RbBa2Bi2O7 (No. 139); r2SCAN; formation energy per atom -1.9 eV per atom
Ir3Sn5 (No. 14); r2SCAN; magnetic moment 0.0 μ_B/atom